Calculated properties

Compound & System & Theory & Remark & Result \\
\hline
O vacancy next to 2 substitutional N on 2 neighboring O sites, near the interface of amorphous HfO$_{2}$ on amorphous In$_{3}$GaZn$_{2}$O$_{8}$ & 0.1 Å from interface 1 on the amorphous HfO$_{2}$ side & HISS & one site in one model; the defect moves or rebonds away from this site; an unsure charge correction; the same calculation in HSE06 missed its lab check & E$_{t}$ − E$_{v}$ (+4/+3), a-In$_{3}$GaZn$_{2}$O$_{8}$ 1.78 eV \\
W on In's site near the interface of amorphous Al2O3 on amorphous In3GaZn2O8 & 0.3 Å into the amorphous In3GaZn2O8 from interface 1 & TASK & one site in one model; the glass itself may hold the carrier; the same calculation in HSE06 missed its lab check & E$_{t}$ − E$_{v}$ (+3/+1), a-In$_{3}$GaZn$_{2}$O$_{8}$ 1.94 eV \\